* GaN in P63mc, Ge on Ga's site at the threading screw (c-type) dislocation, Burgers vector [0001], line along [0001], lowest core structure found, one defect per 10.4 Å of line: DFT-r2SCAN (remark: this method missed its lab check in Si) binding energy to the dislocation (positive if they attract, charge +1) 0.79 eV